Simulation summary

polar orthorhombic (Pca21) Hf₀.₅Zr₀.₅O₂ with Al on 6.25% of the cation sites and compensating vacancies on 1.56% of the O sites, coherent with the (001) plane of the polar phase at +3% biaxial strain, in its own most stable orientation, one SQS supercell (Hf₁₅Zr₁₅Al₂O₆₃) by LDA (remark: not checked against measurements) -> energy with respect to the monoclinic-phase film 78.5 meV per formula unit
Ge–Si bond cleavage in GeH(SiH₃)F-SiH₃ (a cluster model of SiGe) by OH⁻ in aqueous solution, 1 M etchant, 3 more waters treated explicitly, associative channel by ωB97M-V/SMD//B3LYP-D4 (remark: this method missed its lab check) -> electronic energy of the pre-reaction complex with respect to the separated reactants -29.4 kJ/mol, electronic energy of the first transition state (Ge–O bond formation with 2 hydrogen transfers) with respect to the isolated reactants -20.4 kJ/mol, ΔE_elec of the first intermediate (adduct) vs. separated reactants -83.0 kJ/mol, electronic energy of the second intermediate (bond cleaved, new group on the central atom) relative to the separated reactants 18.4 kJ/mol, ΔEel of the H-transfer transition state TS3 vs. separated reactants 45.0 kJ/mol, E_elec(PC) rel. to isolated reactants -93.7 kJ/mol
PhMe adsorbed on Mo(110) by detailed balance with unit sticking on optB88-vdW//rev-vdW-DF2 (remark: the same calculation in rev-vdW-DF2 missed its lab check on binding energies) -> log10 k_des(200 °C) in s⁻¹ -7.2, log10 k_des(300 °C) in s⁻¹ -2.7, log10 k_des(400 °C) in s⁻¹ 0.4
reduced-density amorphous InGaZnO₄ (ρ = 5.53 g cm⁻³), O atom (bonded to 1 In, 1 Ga and 1 Zn; 3.93 Å from the defect) at an O vacancy holding one H (charge -1; as H on metal; the missing O was bonded to 1 In, 1 Ga and 2 Zn; nearest metals Zn at 1.9 Å, Ga at 1.9 Å, In at 2.3 Å, Zn at 2.4 Å and Ga at 3.5 Å) by r²SCAN (remark: such values missed their lab check; a learned potential made the glass; it may ionize in a larger cell; metals trap two of the electrons, and in HSE06 such forms are almost never as stable as charge +1; the sign means little, as η is near 1) -> ¹⁷O quadrupole coupling constant (C_Q) -3.67 MHz, asymmetry ηQ of the quadrupole coupling tensor 0.98
F loss from TaNF₃* to give TaNF₂* and F* on the N-terminated (101̄1) facet of epsilon-TaN by rev-vdW-DF2 (remark: this method missed its lab check) -> ETS − EIS, with the adsorbed reactant as initial state 0.48 eV
isolated slab with 7 metal-atom layers built from bulk antipolar Pbca Hf₀.₅Zr₀.₅O₂ in the (011) orientation, hkl relative to a 10.0 Å × 5.2 Å × 5.1 Å cell, alternating Hf and Zr cation planes, unpassivated by r2SCAN+rVV10 (remark: not checked against measurements) -> interplanar spacing of cation planes 1 and 2, indexed from the surface with the higher vacuum energy level 1.628 Å, interplanar spacing of cation planes 2 and 3, indexed from the surface with the higher vacuum energy level 1.880 Å, interplanar spacing of cation planes 3 and 4, indexed from the surface with the higher vacuum energy level 1.823 Å, interplanar spacing of cation planes 4 and 5, indexed from the surface with the higher vacuum energy level 1.817 Å, interplanar spacing of cation planes 5 and 6, indexed from the surface with the higher vacuum energy level 1.874 Å, interplanar spacing of cation planes 6 and 7, indexed from the surface with the higher vacuum energy level 1.637 Å
dissociative ionization of gas-phase CHClBr₂ by electron impact to give CHBr₂⁺ + Cl + 2e⁻ by B2GP-PLYP-D3(BJ)//ωB97X-D3(BJ) (remark: this method's mean absolute error is over its lab check's limit) -> thermochemical threshold Eth(0 K) 11.13 eV
reaction Ir(Me-amd)(CO)2* + O* → Ir(CO)2* + CH3NC(CH3)(O)NCH3* on Ir(111), Me-amd: N,N'-dimethylacetamidinate by optB88-vdW//rev-vdW-DF2 (remark: this method puts whole depositions too far uphill) -> ΔE_rxn (species adsorbed separately) 0.77 eV
H/Al(111), H areal density 2.0 nm⁻², minimum-energy site by rev-vdW-DF2 (remark: this method missed its lab check on pure metals) -> E_ads(H) vs. ½ H₂(g) (exothermic if < 0) 0.23 eV
amorphous Al2O3 with 7.2 OH per nm², reaction [CHO2]* + MoCl5 → Cl* + [CHO2]MoCl4* at a full inhibitor layer of HCOOH (bound by HCOOH + OH* → CHO2* + H2O; 4.5 per nm²), 1.11 nm² cell, gas at 10 Pa by transition-state theory on optB88-vdW//r2SCAN+rVV10 (remark: not checked against measurements; an unconfirmed saddle; one patch of a glass that a learned potential made; the slab has a lower form; with estimated vibrations) -> log10 of the surface reaction rate constant relative to the adsorbed state, k in s⁻¹, T = 400 °C 3.4
bare Ru(0001), reaction HfCp2Cl2 → Hf(C5H5)2Cl* + Cl* (HfCp2Cl2 = dichlorobis(cyclopentadienyl)hafnium) at a full inhibitor layer of aniline (bound by aniline → C6H6N* + ½ H2; 1.9 per nm²), less one molecule per cell,, 1.57 nm² cell, gas at 10 Pa by transition-state theory on optB88-vdW//r2SCAN+rVV10 (remark: not checked against measurements; an unconfirmed saddle; with estimated vibrations) -> Arrhenius activation energy of the reaction from the adsorbed state at 250 °C 0.11 eV, log10 of the surface reaction rate constant relative to the adsorbed state, k in s⁻¹, T = 250 °C 12.1, log10 of the back-reaction rate constant in s⁻¹ at 250 °C 10.0, log10 of the reactive sticking probability at 250 °C -3.2
the gas-phase reaction [Zn(OtBu)2]2 → 2 Zn(OtBu)2 by ωB97M-V//PBE0-D3(BJ) (remark: not checked against measurements) -> dissociation enthalpy ΔH at 298 K 180.0 kJ/mol, Gibbs free energy change of the reaction at 298 K and 1 bar 116 kJ/mol, Gibbs free energy change of the reaction at 500 K and 1 bar 70 kJ/mol, Gibbs free energy change of the reaction at 700 K and 1 bar 25 kJ/mol
AlN(10-10), with one F on each top Al and one H on each top N, etch step *AlF + HCl(g) → *AlF-Cl + H (on 1 N) (HCl splitting its H-Cl bond), 0.93 nm² cell by RPBE//r2SCAN+rVV10 (remark: not checked against measurements) -> E_ads of the reactant (negative if bound) 0.00 eV, energy change on forming the product from the separated reactants 1.36 eV
amorphous oxide with a metal composition of In:Ga:Zn = 5:1:3, Zn atom (with a share of the trapped electrons; neighbours O at 1.95, 2.10 and 2.28 Å; nearest metal In at 2.68 Å; 2.45 Å from the defect) at interstitial H (charge -1; as a hydroxyl; nearest metals Zn at 2.4 Å, Zn at 2.4 Å, In at 2.7 Å, In at 2.7 Å and Ga at 2.7 Å) by r²SCAN (remark: a learned potential made the glass; it may ionize in a larger cell; metals trap two of the electrons, and in HSE06 such forms are almost never as stable as charge +1) -> Δns in the atomic sphere relative to the same atom without the defect 0.08
H-terminated Si(100)-(2×1), one H per dimer atom, etch step (*Si)2(*SiH)SiF + HF(g) + NH3(g) → (*Si)2SiF2 + *SiH2 + NH3(g) (HF breaking the Si-Si dimer bond, with NH3 as the proton's relay), in-plane supercell area: 1.18 nm2 by rev-vdW-DF2//r2SCAN+rVV10 (remark: not checked against measurements) -> combined adsorption energy of the two reactant molecules before reaction (negative = exothermic) -0.94 eV, ΔEr from isolated reactants to desorbed products -1.43 eV, reaction energy before product desorption, relative to the separated reactants -1.60 eV, product desorption energy 0.17 eV
dipolar dissociation (DD) channel e + Ti(O)H₂ → O⁻ + [TiH₂]⁺ + e (gas phase, rearranged cation) by CCSD(T)//ωB97X-D3(BJ) (remark: not checked against measurements; some of this molecule's thresholds have a large triples correction) -> thermochemical threshold Eth(0 K) 13.02 eV